Computed values

Calculations on the Mn-Pd-Ga compound Mn₂Pd₈Ga in Immm with r2SCAN meta-GGA yield a Mn 3d orbital occupancy per atom of 5.4, a mean energy of the filled manganese 3d states measured from the Fermi level of -3.01 eV, a Pd 4d orbital occupancy per atom of 9.4, a mean energy of the filled palladium 4d states measured from the Fermi level of -2.68 eV, a Ga 4s orbital occupancy per atom of 1.2 and a mean energy of the filled gallium 4s states measured from the Fermi level of -6.90 eV. Calculations on Sc₄FeSb (scandium iron antimonide) in C2/c with r2SCAN meta-GGA yield a Sc 3d orbital occupancy per atom of 1.9, a mean energy of the filled scandium 3d states measured from the Fermi level of -1.47 eV, a Fe 3d orbital occupancy per atom of 6.9, a mean energy of the filled iron 3d states measured from the Fermi level of -2.23 eV, a Sb 5s orbital occupancy per atom of 1.6 and a mean energy of the filled antimony 5s states measured from the Fermi level of -10.05 eV. Calculations on C26H22N4O6 in P-1 with r²SCAN+rVV10 yield a C 2p orbital occupancy per atom of 2.6, a centroid of the occupied C 2p PDOS (E_VBM = 0) of -5.93 eV, a H 1s orbital occupancy per atom of 0.6, a centroid of the occupied H 1s PDOS (E_VBM = 0) of -7.17 eV, an O 2p orbital occupancy per atom of 4.7 and a centroid of the occupied O 2p PDOS (E_VBM = 0) of -5.37 eV. With r2SCAN meta-GGA, we obtain for the Mg-Rh-Sn compound Mg₆RhSn₂ in P-62m a Rh 4d orbital occupancy per atom of 9.0, a mean energy of the filled rhodium 4d states measured from the Fermi level of -2.20 eV, a Sn 5s orbital occupancy per atom of 1.8, a mean energy of the filled tin 5s states measured from the Fermi level of -7.31 eV, a Sn 5p orbital occupancy per atom of 3.9 and a mean energy of the filled tin 5p states measured from the Fermi level of -2.63 eV. Calculations on CsW₃Br₃Cl₄ in P-31c with r²SCAN+U+rVV10 yield a Cs 5p orbital occupancy per atom of 6.0, a centroid of the occupied Cs 5p PDOS (E_VBM = 0) of -7.29 eV, a W 5d orbital occupancy per atom of 4.8, a centroid of the occupied W 5d PDOS (E_VBM = 0) of -2.23 eV, a Br 4p orbital occupancy per atom of 5.5 and a centroid of the occupied Br 4p PDOS (E_VBM = 0) of -1.53 eV. With r²SCAN+U+rVV10, we obtain for Rb3Mn2SnCl9 in P-3m1 a Sn 5p orbital occupancy per atom of 1.4, a Cl 3p orbital occupancy per atom of 5.7 and a centroid of the occupied Cl 3p PDOS (E_VBM = 0) of -2.98 eV. With r2SCAN meta-GGA, we obtain for the Nb-Ir-In compound Nb₄Ir₅In in P4/mmm a Nb 4d orbital occupancy per atom of 4.1, a mean energy of the filled niobium 4d states measured from the Fermi level of -2.79 eV, an Ir 5d orbital occupancy per atom of 7.9, a mean energy of the filled iridium 5d states measured from the Fermi level of -3.15 eV, an In 5s orbital occupancy per atom of 1.0 and a mean energy of the filled indium 5s states measured from the Fermi level of -7.10 eV. With r²SCAN+rVV10, we obtain for Am3Bi in P63/mmc a Bi 6p orbital occupancy per atom of 3.2 and a mean energy of the filled bismuth 6p states measured from the Fermi level of -2.92 eV.